Calculated properties

SCAN+rVV10 gives monoclinic AgBa2Fe2N3 in No. 9 a calculated band gap of 0.72 eV.